compound	space group	case	theory	remark	result
aqueous [Co(NH3)5(OH)]²⁺ ion	-	S = 0 state in an octahedral environment	B3LYP-D4/C-PCM with 12 explicit outer waters	-	mean bond length from Co to ammonia 1.975 Å; mean bond length from Co to hydroxide 1.920 Å; number of hydrogen bonds donated to the outer waters 10; number of hydrogen bonds accepted from the outer waters 2
In-site-doped InAs (F-43m) with 5.6×10²⁰ Be atoms per cm³ (3.12% of that sublattice)	-	host at its undoped r2SCAN+rVV10 lattice constants, with regularly spaced neutral dopants	r2SCAN meta-GGA	the same calculation in HSE06 missed its lab check	change from spin-orbit coupling in the optical effective mass (undoped host with as many holes in rigid bands) 24 %
gas-phase ion-pair formation e⁻ + SnMe3Et → SnMe2Et⁺ + CH3⁻ + e⁻	-	-	PBE0-D3(BJ)//ωB97X-D3(BJ)	not checked against measurements	thermochemical threshold energy at 0 K 9.17 eV
amorphous In-Ga-Zn oxide (In:Ga:Zn = 5:1:3)	-	O atom (bonded to 4 In; to 3 In and 1 Zn without the defect; 3.95 Å from the defect) at interstitial H (charge +1; as a hydroxyl; nearest metals Zn at 2.4 Å, In at 2.7 Å, In at 2.9 Å, In at 2.9 Å and In at 2.9 Å)	r2SCAN meta-GGA	not checked against measurements; a learned potential made the glass; includes a lasting rearrangement of the glass; without the cell's charged background, about 0.2 eV higher per unit of positive charge; with the core hole its sign may differ	initial-state O 1s binding-energy shift (relative to its element's mean in the defect-free film) 0.09 eV; initial-state O 1s binding-energy shift (relative to the same atom without the defect) 0.39 eV
amorphous indium gallium zinc oxide with an atomic ratio of In:Ga:Zn = 2:1:1	-	O atom (bonded to 2 In and 1 Zn; 3.76 Å from the defect) at interstitial H (charge -1; as a hydroxyl; nearest metals Ga at 2.3 Å, Zn at 2.5 Å, In at 2.7 Å, In at 2.8 Å and Zn at 2.8 Å)	HSE06 on r2SCAN geometries	such values missed their lab check; a learned potential made the glass; it may ionize in a larger cell; metals trap two of the electrons, and in HSE06 such forms are almost never as stable as charge +1; includes a lasting rearrangement of the glass	quadrupole coupling C_Q of ¹⁷O 5.76 MHz
diamond-cubic Ge	Fd-3m	antimony–sulfur defect pair (Sb_{Ge}–S_{Ge}), at the measured lattice, charge +1, C3v symmetry, atom: the defect's S, with 3 Ge as neighbours	r2SCAN meta-GGA	-	single-atom (Einstein) wavenumber (stiffest axis, with all other atoms held) 270 cm-1; single-atom (Einstein) wavenumber (middle axis, with all other atoms held) 270 cm-1; single-atom (Einstein) wavenumber (softest axis, with all other atoms held) 167 cm-1
AuCu3-type ScIn3	-	-	RPBE + Boltzmann transport with electron-phonon scattering	the same calculation in r2SCAN missed its lab check	phonon-limited resistivity at 295 K 17.5 μΩ cm; electron mean free path at 295 K, as ρλ over the phonon-limited resistivity 6.39 nm
N interstitial solute at the Sigma 5 (310) symmetric tilt grain boundary with tilt axis [001] in CsCl-type NiAl	-	solute coverage of one atom per 0.78 nm²	RPBE	not checked against measurements	segregation energy from an interstitial site in bulk NiAl (negative if bound) (most stable site) -1.25 eV
hcp Ru twin boundary with twin plane (42-61)	-	-	PBEsol + Landauer transport	the same calculation in r2SCAN missed its lab check	specific resistance 0.687 fΩ m²; mean electron reflection probability 50.3 %; Landauer conductance per area 0.7319 ×10¹⁵ S/m²
0.781 at.% Si-substituted Ge (Fd-3m, impurity density 3.4×10²⁰ cm⁻³)	-	non-SOC calculation, ordered array of neutral impurities, host at its undoped r2SCAN lattice constants, conduction band edge defined at L	LAK on r2SCAN geometries	not checked against measurements	energy of the conduction valley at Γ relative to the band edge (undoped host) 0.032 eV; change on doping in the energy of the conduction valley at Γ relative to the band edge 0.009 eV; energy of the conduction valley at 0.81 of the way from Γ to X relative to the band edge (undoped host) 0.300 eV; change on doping in the energy of the conduction valley at 0.81 of the way from Γ to X relative to the band edge -0.006 eV
SiO2(101) surface (α-cristobalite) bearing 4.9 OH/nm² as single silanols	-	reaction O-Hf(MeCp)2(OMe)* + H2O → O-Hf(MeCp)2(OH)* + MeOH (co-reactant's ligand exchange; following O-H* + Hf(MeCp)2Me(OMe) → O-Hf(MeCp)2(OMe)* + CH4; the grafted Hf is bonded to one O of the surface), A = 1.63 nm² per surface cell	rev-vdW-DF2//r2SCAN+rVV10	r2SCAN+rVV10 missed its lab check on barriers; a higher saddle may lie on the way	activation barrier (from the adsorbed state) 1.34 eV; transition-state energy (relative to the separated reactants) 0.64 eV; reverse barrier (from the adsorbed products) 0.69 eV
gaseous Ge(SiH3)2⁺	-	doublet, cation of: bis(silyl)germanium	ωB97X-D3(BJ)	-	Hirshfeld charge on the Ge atom 0.46 e; Hirshfeld charge on each silyl ligand 0.27 e; Hirshfeld spin population on the Ge atom 0.72; Hirshfeld spin population on each silyl ligand 0.14
wurtzite GaN with 8.33% Mg on the cation sublattice and 8.33% O on the anion sublattice	-	zero stress, one Ga44Mg4N44O4 SQS supercell, coherent switching path through the planar layered-hexagonal structure	r2SCAN+rVV10	not checked against measurements	switching barrier 412.1 meV per formula unit; energy of the reversed state relative to the start, with the dopants left in place 0.2 meV per formula unit
gaseous GaI3	-	name: gallium triiodide	r2SCAN-D4//ωB97X-D3(BJ)	this method's mean absolute error is over its lab check's limit	vertical ionization energy 9.01 eV
free-standing monolayer SnS (puckered)	-	-	r2SCAN+rVV10	such values missed their lab check	valence band maximum relative to the vacuum level -4.95 eV
the gas-phase dissociative ionization e⁻ + Si(SiMe3)F2 → Si(SiMe3)F + F⁺ + 2 e⁻	-	-	B2GP-PLYP-D3(BJ)//ωB97X-D3(BJ)	not checked against measurements	thermochemical threshold energy at 0 K 22.98 eV